DFT results

compound  space group  case  method  remark  result
AgCu2AlS4  I-42m, No. 121  -  DFT (PBEsol)  -  resistivity ρ at 300 K 58.2 uOhm cm
In3AlP3Sb  Pmm2  +1% biaxial strain in the (100) plane  DFT (PBEsol)  without LO-TO splitting  highest Γ-point phonon frequency 378 cm-1
MgAl2O4 spinel  Fd-3m, No. 227  uniaxial strain ∥ [111]: -1.2%  rigid-ion Morse (force field)  -  E(ε) − E(0) 1.283 meV/atom; uniaxial stress (tension positive) -3.636 GPa
Si5Ge3Sn2  R3m, No. 160  at p = 2 GPa  PET-OMat-S (machine-learned potential)  -  frequency of the lowest Γ-point optical mode (negative values denote imaginary frequencies) 36.22 cm-1
CsTl2NbSe4  I-42m, No. 121  -  DFT (PBEsol)  without LO-TO splitting  highest Γ-point phonon frequency 314 cm-1
Hg3STe2  Cc, No. 9  -  optB86b-vdW  doubtful: it includes the strain energy of another functional's geometry  enthalpy of formation -0.10 eV atom⁻¹
Li2Ca2BrCl5  P1, No. 1  -  HSE06 hybrid DFT  -  frequency of the lowest Γ-point optical mode (negative values denote imaginary frequencies) 47.20 cm-1
H3SBr  R3m  +3% uniaxial strain along [1-100]  optB88-vdW  -  E(ε) − E(0) 1.015 meV/atom; uniaxial stress (tension positive) 0.729 GPa
InPbCrF6  P3, No. 143  -  rVV10  -  G_VRH 12.89 GPa; modulus of elasticity (Hill average) 32.34 GPa; c11 56.97 GPa; c12 29.33 GPa; c13 10.59 GPa; c33 19.91 GPa
Hf2PtS5Se  P3m1, No. 156  uniaxial strain ∥ [1-100]: +1%  r2SCAN+D3(BJ)-ATM  -  theoretical Eg 0.83 eV
Hf3NbPd8  Immm  -  r2SCAN meta-GGA  without LO-TO splitting  highest Γ-point phonon frequency 199 cm-1
HfSnS2Se2  P-3m1, No. 164  -  r2SCAN+D3(BJ)  -  frequency of the highest optical mode at Γ in the computed cell 345.0 cm-1